DFT results

We ran rev-vdW-DF2//r2SCAN+rVV10 on the etch step (*O)2Si(OH)2 + H2O(g) + H2O(g) → (*O)Si(OH)3 + *OH + H2O(g) (H2O breaking the Si-O back bond, with a second H2O as the proton's relay; once the site has reacted with 1 H2O) on amorphous SiO$_{2}$ with a surface OH concentration of 4.1 × 10¹⁴ cm⁻² (at the Si atom initially coordinated to four O atoms at 1.61, 1.63, 1.63 and 1.63 Å, breaking the 1.63 Å bond, 1.45 nm² supercell) (remark: r2SCAN+rVV10 missed its lab check on barriers; a barrierless path may exist; one patch of a glass that a learned potential made; one site of one small amorphous model; the surface is metastable, as it has a lower form) and found that its energy barrier from the adsorbed reactants to the transition state is 1.36 eV, its relative TS energy (separated reactants = 0) is -0.02 eV and its reverse activation energy relative to the adsorbed products is 0.78 eV.
We ran r2SCAN-D4//ωB97X-D3(BJ) on the gas-phase EI fragmentation HOCO + e⁻ → [C(OH)]⁺ + O + 2e⁻ (parent molecule: hydroxyformyl radical) (remark: not checked against measurements) and found that its thermochemical onset at 0 K is 15.02 eV.
When the reaction Si-H* + SiMe3(NMe2) → Si-SiMe3* + HNMe2 (ligand exchange on a hydrogen-ended surface) on Si(111), with one H on each top Si atom (periodic surface cell, 1.15 nm²) is calculated with HSE06-D3(BJ)//r2SCAN+rVV10 (remark: not checked against measurements), the E$_{ads}$ of the unreacted molecule (negative = bound) is -0.51 eV, the overall reaction energy, from separated reactants to separated products is -0.10 eV, the reaction energy from separated reactants to adsorbed products, before desorption is -0.47 eV and the E$_{des}$ of the gaseous product is 0.37 eV.
We ran r2SCAN+rVV10 on rescaled rev-vdW-DF2 geometries on Al_Si in CoSi(100) (Co/Si-terminated, site depth 0.6 Å) (remark: the same calculation in rev-vdW-DF2 missed its lab check on pure metals; the slab may have a lower magnetic state) and found that its impurity segregation energy, E(this site) − E(same site type 4.4 Å deep) is 0.05 eV.